Calculated properties

formula, system, theory, remark, work function of the uncoated surface [eV]
adsorbate-free Ag(111) surface, "ordered monolayer of the carboxylic acid C12H25NO2 (R-COOH → RCOO* + ½ H2, R = 11-aminoundecyl), packing density 4.63 molecules/nm², 1 per supercell", optB88-vdW on rev-vdW-DF2 geometries, not checked against measurements; noisy by about 0.05 eV, 4.80
adsorbate-free Al(111) surface, "ordered monolayer of the phosphonic acid C6H7O3P (R-PO(OH)2 → RPO3* + H2, R = phenyl), packing density 3.63 molecules/nm², 1 per supercell", BEEF-vdW on rev-vdW-DF2 geometries, not checked against measurements, 4.29
adsorbate-free Cu(100) surface, "ordered monolayer of the amine C6H7N (R-NH2 → RNH2*, R = phenyl), packing density 5.26 molecules/nm², 2 per supercell", rev-vdW-DF2, not checked against measurements, 4.81
adsorbate-free Ir(111) surface, "ordered monolayer of the phosphonic acid C12H11O3P (R-PO(OH)2 → RPO3H* + ½ H2, R = biphenyl-4-yl), packing density 4.49 molecules/nm², 2 per supercell", optB88-vdW on rev-vdW-DF2 geometries, not checked against measurements; noisy by about 0.05 eV, 5.77